Calculated properties

[r²SCAN] Mg4Rh4Ir4Si8H (Fmm2, No. 42), no spin: mass density = 7.93 g/cm3, cohesive energy = 5.27 eV atom⁻¹, N(E_F) = 0.251 per eV per atom
[r2SCAN+rVV10] BaBi2O6 (P-31m, No. 162): mass density = 6.98 g/cm3, decomposition energy (negative if stable) = 8 meV/atom, cohesive energy = 4.26 eV atom⁻¹
[r²SCAN] rhombohedral perovskite lanthanum cobaltite: mass density = 7.41 g/cm3, decomposition energy (negative if stable) = 7 meV/atom [expt.: density = 7280 kg/m³ (298 K, from lattice constants)]
[BEEF-vdW] LaCu4Al (Cmmm): mass density = 6.83 g/cm3, N(E_F) = 0.49 per eV per atom